First-principles data

[DFT (r2SCAN)] LaMg2PtAu (space group I4mm): volume per atom = 22.0 Å³ per atom
[DFT (r2SCAN)] GaRu₄Zr₅ (space group P4/mmm): volume per atom = 17.6 Å³ per atom
[DFT (r2SCAN)] MnCu₂AgSe₄ (space group I4̄2m): volume per atom = 22.3 Å³ per atom
[DFT (r2SCAN)] ScNiC2 (space group Amm2): volume per atom = 10.6 Å³ per atom
[DFT (r2SCAN)] Ga₂CuNi₃Zr₂ (space group P3m1): volume per atom = 14.6 Å³ per atom
[r2SCAN+U+rVV10] AmFeI₆ (space group C2/m): volume per atom = 38.9 Å³ per atom
[r2SCAN+rVV10] C₄H₂N₂NiO₅S (space group P2₁): volume per atom = 10.7 Å³ per atom
[DFT (r2SCAN)] AuBaF₄ (space group I4/mcm): volume per atom = 18.1 Å³ per atom
[DFT (r2SCAN)] AuCu₂Ge (space group Pnma): volume per atom = 14.6 Å³ per atom
[DFT (r2SCAN)] ZnAu₆Ge (space group I4/mmm): volume per atom = 17.5 Å³ per atom
[DFT (r2SCAN)] InPdCa₄ (space group C2/c): volume per atom = 30.5 Å³ per atom
[DFT (r2SCAN)] Zn₈Au₃Ba₃ (space group Immm): volume per atom = 23.5 Å³ per atom
[DFT (r2SCAN)] GaIrNiHf (space group F4̄3m): volume per atom = 14.9 Å³ per atom
[r2SCAN+rVV10] Sc₂SeBr₂ (space group R3̄m): volume per atom = 24.1 Å³ per atom
[DFT (r2SCAN)] CuLi₂NaS₂ (space group Ibam): volume per atom = 17.9 Å³ per atom
[r2SCAN+rVV10] Ce₃NaRb₄Se₈ (space group R3̄m): volume per atom = 31.7 Å³ per atom
[DFT (r2SCAN)] AuCuPd₂ (space group R3m): volume per atom = 14.9 Å³ per atom
[DFT (r2SCAN)] Al₃Gd (space group R3̄m): volume per atom = 19.6 Å³ per atom
[r2SCAN+rVV10] SnUSe₄ (space group C2/m): volume per atom = 28.5 Å³ per atom
[DFT (r2SCAN)] Lu₂Ca (space group Fd3̄m): volume per atom = 34.7 Å³ per atom
[DFT (r2SCAN)] Pr₃B₂O₆Cl₃ (space group P6₃/m): volume per atom = 15.2 Å³ per atom
[r2SCAN+U+rVV10] HgCu₂Cs₃Cl₉ (space group P3̄m1): volume per atom = 25.2 Å³ per atom
[r2SCAN+U] CsNpV2O8 (space group C2/m): volume per atom = 20.3 Å³ per atom
[DFT (r2SCAN)] SrAsF5 (space group Pbcm): volume per atom = 14.8 Å³ per atom
[r2SCAN+rVV10] Tl2PdBr3F (space group Amm2): volume per atom = 28.1 Å³ per atom
[DFT (r2SCAN)] Al₃ZnCa₃ (space group C2/m): volume per atom = 25.4 Å³ per atom
[r2SCAN+U] PuAgCsCl₆ (space group P3̄1c): volume per atom = 36.4 Å³ per atom
[DFT (r2SCAN)] AlPd₂Hf₂ (space group P4/mbm): volume per atom = 18.1 Å³ per atom
[DFT (r2SCAN)] Y₆Ge₂AsS₃ (space group C2/m): volume per atom = 23.4 Å³ per atom
[DFT (r2SCAN)] GaReSi (space group P4/nmm): volume per atom = 13.6 Å³ per atom
[DFT (r2SCAN)] K3TmSc2S6 (space group C2/m): volume per atom = 23.7 Å³ per atom
[DFT (r2SCAN)] YSi₃ (space group I4/mmm): volume per atom = 17.7 Å³ per atom